Relaxed structures from a DFT study of the reaction SiCl4(g) + H* → SiCl3* + HCl(g) (exchange with a surface group; the two bonds swap partners) at a surface Si atom on H-covered Si(001)-2×1

They can include metastable forms and reference structures, such as a clean host or a free molecule. Learned potentials proposed many of the starting structures, and made any amorphous part.

A slab (Cl4H48Si113), relaxed in r2SCAN+rVV10 with the first 64 atoms held:
165
Lattice="15.3748 0 0 0 15.3748 0 0 0 27.5" pbc="T T F"
H 1.922 0.789 6
H 5.766 0.789 6
H 9.609 0.789 6
H 13.453 0.789 6
H 1.922 3.055 6
H 5.766 3.055 6
H 9.609 3.055 6
H 13.453 3.055 6
H 1.922 4.633 6
H 5.766 4.633 6
H 9.609 4.633 6
H 13.453 4.633 6
H 1.922 6.899 6
H 5.766 6.899 6
H 9.609 6.899 6
H 13.453 6.899 6
H 1.922 8.476 6
H 5.766 8.476 6
H 9.609 8.476 6
H 13.453 8.476 6
H 1.922 10.742 6
H 5.766 10.742 6
H 9.609 10.742 6
H 13.453 10.742 6
H 1.922 12.32 6
H 5.766 12.32 6
H 9.609 12.32 6
H 13.453 12.32 6
H 1.922 14.586 6
H 5.766 14.586 6
H 9.609 14.586 6
H 13.453 14.586 6
Si 1.922 1.922 6.968
Si 5.766 1.922 6.968
Si 9.609 1.922 6.968
Si 13.453 1.922 6.968
Si 1.922 5.766 6.968
Si 5.766 5.766 6.968
Si 9.609 5.766 6.968
Si 13.453 5.766 6.968
Si 1.922 9.609 6.968
Si 5.766 9.609 6.968
Si 9.609 9.609 6.968
Si 13.453 9.609 6.968
Si 1.922 13.453 6.968
Si 5.766 13.453 6.968
Si 9.609 13.453 6.968
Si 13.453 13.453 6.968
Si 0 1.922 8.327
Si 3.844 1.922 8.327
Si 7.687 1.922 8.327
Si 11.531 1.922 8.327
Si 0 5.766 8.327
Si 3.844 5.766 8.327
Si 7.687 5.766 8.327
Si 11.531 5.766 8.327
Si 0 9.609 8.327
Si 3.844 9.609 8.327
Si 7.687 9.609 8.327
Si 11.531 9.609 8.327
Si 0 13.453 8.327
Si 3.844 13.453 8.327
Si 7.687 13.453 8.327
Si 11.531 13.453 8.327
Si 3.877 0 9.684
Si 7.654 0 9.684
Si 11.564 0 9.683
Si 15.342 0 9.683
Si 3.879 3.844 9.685
Si 7.653 3.844 9.685
Si 11.562 3.843 9.682
Si 15.344 3.843 9.682
Si 3.878 7.687 9.686
Si 7.653 7.687 9.686
Si 11.562 7.687 9.684
Si 15.344 7.687 9.684
Si 3.879 11.531 9.685
Si 7.653 11.531 9.685
Si 11.562 11.532 9.682
Si 15.344 11.532 9.682
Si 1.922 0 10.957
Si 9.609 0 10.957
Si 1.923 3.844 10.957
Si 9.608 3.843 10.957
Si 1.924 7.687 10.961
Si 9.607 7.687 10.961
Si 1.923 11.531 10.957
Si 9.608 11.531 10.957
Si 5.766 0 11.128
Si 13.453 0 11.123
Si 5.765 3.848 11.132
Si 13.453 3.839 11.117
Si 5.766 7.687 11.133
Si 13.453 7.687 11.12
Si 5.765 11.527 11.132
Si 13.453 11.536 11.117
Si 1.922 1.922 12.272
Si 9.61 1.922 12.273
Si 1.924 5.764 12.276
Si 9.607 5.763 12.275
Si 1.924 9.611 12.275
Si 9.607 9.611 12.276
Si 1.922 13.453 12.273
Si 9.61 13.453 12.273
Si 5.766 1.923 12.53
Si 13.453 1.921 12.523
Si 5.765 5.769 12.542
Si 13.453 5.758 12.511
Si 5.765 9.606 12.542
Si 13.453 9.616 12.511
Si 5.766 13.452 12.53
Si 13.453 13.454 12.523
Si 0.108 1.921 13.764
Si 3.732 1.922 13.768
Si 7.799 1.922 13.768
Si 11.424 1.921 13.764
Si 0.1 5.759 13.755
Si 3.73 5.767 13.782
Si 7.801 5.765 13.781
Si 11.431 5.759 13.755
Si 0.1 9.616 13.755
Si 3.729 9.609 13.781
Si 7.801 9.609 13.781
Si 11.431 9.616 13.755
Si 0.108 13.454 13.764
Si 3.733 13.453 13.768
Si 7.799 13.453 13.768
Si 11.424 13.454 13.765
Si 0.715 0 14.985
Si 3.123 0 14.987
Si 8.408 0 14.987
Si 10.816 0 14.985
Si 0.709 3.844 14.984
Si 3.117 3.839 14.991
Si 8.414 3.84 14.992
Si 10.822 3.843 14.984
Si 0.682 7.687 14.967
Si 3.081 7.688 14.984
Si 8.45 7.687 14.98
Si 10.848 7.687 14.967
Si 0.71 11.531 14.984
Si 3.117 11.535 14.991
Si 8.414 11.535 14.992
Si 10.822 11.531 14.984
H 0.178 0 16.379
H 3.658 0.001 16.381
H 7.874 -0.001 16.381
H 11.353 0 16.379
H 0.17 3.845 16.376
H 3.643 3.826 16.388
H 7.888 3.826 16.389
H 11.361 3.845 16.376
H 0.15 7.687 16.362
H 3.538 7.689 16.4
H 7.991 7.686 16.395
H 11.379 7.688 16.363
H 0.17 11.529 16.376
H 3.644 11.549 16.388
H 7.888 11.548 16.389
H 11.361 11.53 16.377
Cl 5.757 6.016 17.482
Cl 5.762 9.356 17.485
Si 5.858 7.685 18.626
Cl 7.605 7.68 19.643
Cl 4.306 7.685 19.921

A slab (Cl4H48Si113), relaxed in r2SCAN+rVV10 with the first 64 atoms held:
165
Lattice="15.3748 0 0 0 15.3748 0 0 0 27.5" pbc="T T F"
H 1.922 0.789 6
H 5.766 0.789 6
H 9.609 0.789 6
H 13.453 0.789 6
H 1.922 3.055 6
H 5.766 3.055 6
H 9.609 3.055 6
H 13.453 3.055 6
H 1.922 4.633 6
H 5.766 4.633 6
H 9.609 4.633 6
H 13.453 4.633 6
H 1.922 6.899 6
H 5.766 6.899 6
H 9.609 6.899 6
H 13.453 6.899 6
H 1.922 8.476 6
H 5.766 8.476 6
H 9.609 8.476 6
H 13.453 8.476 6
H 1.922 10.742 6
H 5.766 10.742 6
H 9.609 10.742 6
H 13.453 10.742 6
H 1.922 12.32 6
H 5.766 12.32 6
H 9.609 12.32 6
H 13.453 12.32 6
H 1.922 14.586 6
H 5.766 14.586 6
H 9.609 14.586 6
H 13.453 14.586 6
Si 1.922 1.922 6.968
Si 5.766 1.922 6.968
Si 9.609 1.922 6.968
Si 13.453 1.922 6.968
Si 1.922 5.766 6.968
Si 5.766 5.766 6.968
Si 9.609 5.766 6.968
Si 13.453 5.766 6.968
Si 1.922 9.609 6.968
Si 5.766 9.609 6.968
Si 9.609 9.609 6.968
Si 13.453 9.609 6.968
Si 1.922 13.453 6.968
Si 5.766 13.453 6.968
Si 9.609 13.453 6.968
Si 13.453 13.453 6.968
Si 0 1.922 8.327
Si 3.844 1.922 8.327
Si 7.687 1.922 8.327
Si 11.531 1.922 8.327
Si 0 5.766 8.327
Si 3.844 5.766 8.327
Si 7.687 5.766 8.327
Si 11.531 5.766 8.327
Si 0 9.609 8.327
Si 3.844 9.609 8.327
Si 7.687 9.609 8.327
Si 11.531 9.609 8.327
Si 0 13.453 8.327
Si 3.844 13.453 8.327
Si 7.687 13.453 8.327
Si 11.531 13.453 8.327
Si 3.877 0 9.684
Si 7.655 0 9.684
Si 11.564 0 9.684
Si 15.342 0 9.684
Si 3.876 3.843 9.684
Si 7.655 3.844 9.684
Si 11.565 3.843 9.684
Si 15.342 3.844 9.684
Si 3.876 7.687 9.684
Si 7.655 7.687 9.684
Si 11.564 7.687 9.684
Si 15.342 7.687 9.685
Si 3.876 11.531 9.684
Si 7.654 11.531 9.683
Si 11.565 11.531 9.683
Si 15.342 11.531 9.684
Si 1.922 0 10.958
Si 9.61 0 10.958
Si 1.922 3.844 10.959
Si 9.61 3.843 10.956
Si 1.922 7.687 10.958
Si 9.61 7.687 10.958
Si 1.922 11.531 10.958
Si 9.61 11.533 10.955
Si 5.766 0 11.126
Si 13.453 0 11.127
Si 5.765 3.843 11.125
Si 13.453 3.844 11.127
Si 5.765 7.687 11.125
Si 13.453 7.687 11.127
Si 5.765 11.532 11.125
Si 13.453 11.531 11.126
Si 1.922 1.922 12.274
Si 9.61 1.922 12.273
Si 1.922 5.766 12.275
Si 9.611 5.763 12.273
Si 1.922 9.609 12.275
Si 9.61 9.612 12.27
Si 1.922 13.453 12.274
Si 9.609 13.453 12.274
Si 5.765 1.922 12.527
Si 13.453 1.922 12.529
Si 5.765 5.765 12.525
Si 13.452 5.766 12.53
Si 5.765 9.61 12.525
Si 13.453 9.61 12.528
Si 5.766 13.453 12.528
Si 13.453 13.453 12.528
Si 0.11 1.922 13.768
Si 3.735 1.922 13.768
Si 7.797 1.922 13.766
Si 11.421 1.923 13.769
Si 0.11 5.766 13.768
Si 3.735 5.765 13.768
Si 7.797 5.763 13.762
Si 11.421 5.766 13.771
Si 0.11 9.609 13.768
Si 3.735 9.609 13.768
Si 7.797 9.611 13.761
Si 11.42 9.61 13.764
Si 0.11 13.453 13.768
Si 3.735 13.453 13.767
Si 7.797 13.452 13.768
Si 11.421 13.453 13.769
Si 0.718 0 14.987
Si 3.127 0 14.987
Si 8.404 0 14.986
Si 10.812 0 14.988
Si 0.719 3.844 14.988
Si 3.127 3.844 14.988
Si 8.401 3.843 14.988
Si 10.81 3.844 14.99
Si 0.72 7.687 14.988
Si 3.129 7.687 14.988
Si 8.403 7.687 14.974
Si 10.813 7.691 14.987
Si 0.718 11.531 14.988
Si 3.127 11.531 14.987
Si 8.404 11.529 14.988
Si 10.813 11.53 14.987
H 7.831 7.688 16.349
H 0.184 0 16.381
H 3.662 0 16.381
H 7.869 0.001 16.38
H 11.347 0.001 16.382
H 0.184 3.844 16.382
H 3.663 3.845 16.381
H 7.858 3.836 16.378
H 11.348 3.84 16.384
H 0.184 7.687 16.382
H 3.665 7.688 16.382
H 11.365 7.7 16.373
H 0.183 11.531 16.381
H 3.663 11.531 16.381
H 7.866 11.529 16.381
H 11.351 11.531 16.381
Cl 9.611 5.888 18.402
Cl 9.431 9.192 18.591
Cl 6.738 7.348 19.152
Si 8.747 7.449 19.362
Cl 9.221 7.364 21.325

A slab (Cl3H47Si113), relaxed in r2SCAN+rVV10 with the first 64 atoms held:
163
Lattice="15.3748 0 0 0 15.3748 0 0 0 27.5" pbc="T T F"
H 1.922 0.789 6
H 5.766 0.789 6
H 9.609 0.789 6
H 13.453 0.789 6
H 1.922 3.055 6
H 5.766 3.055 6
H 9.609 3.055 6
H 13.453 3.055 6
H 1.922 4.633 6
H 5.766 4.633 6
H 9.609 4.633 6
H 13.453 4.633 6
H 1.922 6.899 6
H 5.766 6.899 6
H 9.609 6.899 6
H 13.453 6.899 6
H 1.922 8.476 6
H 5.766 8.476 6
H 9.609 8.476 6
H 13.453 8.476 6
H 1.922 10.742 6
H 5.766 10.742 6
H 9.609 10.742 6
H 13.453 10.742 6
H 1.922 12.32 6
H 5.766 12.32 6
H 9.609 12.32 6
H 13.453 12.32 6
H 1.922 14.586 6
H 5.766 14.586 6
H 9.609 14.586 6
H 13.453 14.586 6
Si 1.922 1.922 6.968
Si 5.766 1.922 6.968
Si 9.609 1.922 6.968
Si 13.453 1.922 6.968
Si 1.922 5.766 6.968
Si 5.766 5.766 6.968
Si 9.609 5.766 6.968
Si 13.453 5.766 6.968
Si 1.922 9.609 6.968
Si 5.766 9.609 6.968
Si 9.609 9.609 6.968
Si 13.453 9.609 6.968
Si 1.922 13.453 6.968
Si 5.766 13.453 6.968
Si 9.609 13.453 6.968
Si 13.453 13.453 6.968
Si 0 1.922 8.327
Si 3.844 1.922 8.327
Si 7.687 1.922 8.327
Si 11.531 1.922 8.327
Si 0 5.766 8.327
Si 3.844 5.766 8.327
Si 7.687 5.766 8.327
Si 11.531 5.766 8.327
Si 0 9.609 8.327
Si 3.844 9.609 8.327
Si 7.687 9.609 8.327
Si 11.531 9.609 8.327
Si 0 13.453 8.327
Si 3.844 13.453 8.327
Si 7.687 13.453 8.327
Si 11.531 13.453 8.327
Si 3.875 0 9.683
Si 7.654 0 9.684
Si 11.567 0.001 9.681
Si 15.342 0 9.684
Si 3.879 3.845 9.684
Si 7.652 3.843 9.684
Si 11.562 3.844 9.683
Si 15.344 3.843 9.681
Si 3.876 7.687 9.687
Si 7.653 7.687 9.687
Si 11.56 7.687 9.687
Si 15.341 7.688 9.685
Si 3.879 11.53 9.685
Si 7.654 11.53 9.685
Si 11.565 11.532 9.681
Si 15.346 11.532 9.682
Si 1.922 -0.001 10.959
Si 9.613 0.001 10.951
Si 1.923 3.844 10.958
Si 9.606 3.844 10.956
Si 1.921 7.688 10.959
Si 9.605 7.687 10.967
Si 1.924 11.531 10.959
Si 9.61 11.533 10.954
Si 5.763 0 11.123
Si 13.454 0 11.125
Si 5.767 3.847 11.131
Si 13.454 3.837 11.118
Si 5.766 7.686 11.133
Si 13.45 7.688 11.125
Si 5.767 11.527 11.131
Si 13.455 11.538 11.118
Si 1.922 1.922 12.272
Si 9.613 1.92 12.268
Si 1.92 5.764 12.273
Si 9.603 5.762 12.28
Si 1.923 9.61 12.275
Si 9.61 9.616 12.277
Si 1.923 13.452 12.275
Si 9.615 13.456 12.266
Si 5.762 1.921 12.525
Si 13.454 1.921 12.526
Si 5.762 5.768 12.542
Si 13.453 5.755 12.514
Si 5.762 9.605 12.541
Si 13.455 9.619 12.516
Si 5.762 13.453 12.524
Si 13.453 13.453 12.526
Si 0.109 1.92 13.765
Si 3.732 1.922 13.768
Si 7.799 1.917 13.753
Si 11.421 1.921 13.766
Si 11.43 5.746 13.755
Si 0.102 5.76 13.759
Si 3.725 5.767 13.775
Si 7.793 5.75 13.791
Si 0.103 9.615 13.759
Si 3.729 9.605 13.781
Si 7.799 9.628 13.779
Si 11.429 9.627 13.761
Si 0.111 13.453 13.767
Si 3.734 13.45 13.769
Si 7.798 13.457 13.752
Si 11.422 13.451 13.765
Si 0.717 0 14.987
Si 3.126 -0.001 14.987
Si 8.405 -0.001 14.978
Si 10.813 -0.001 14.983
Si 0.713 3.843 14.986
Si 3.121 3.842 14.992
Si 8.405 3.82 14.996
Si 10.814 3.837 14.995
Si 0.691 7.687 14.973
Si 3.093 7.684 14.991
Si 8.46 7.693 14.958
Si 10.864 7.683 14.954
Si 0.716 11.531 14.988
Si 3.124 11.531 14.994
Si 10.812 11.537 14.998
Si 8.402 11.556 14.994
H 0.182 0 16.38
H 3.661 -0.001 16.381
H 11.347 0.002 16.377
H 0.174 3.845 16.378
H 3.657 3.843 16.385
H 7.85 3.774 16.378
H 11.357 3.841 16.385
H 0.155 7.686 16.366
H 3.577 7.673 16.398
H 11.379 7.674 16.354
H 0.176 11.53 16.38
H 3.659 11.535 16.387
H 11.355 11.54 16.387
H 7.833 11.593 16.37
H 7.864 15.371 16.37
Si 8.04 7.797 17.24
Cl 6.071 8.079 17.724
Cl 9.098 9.36 18.051
Cl 8.691 6.092 18.176
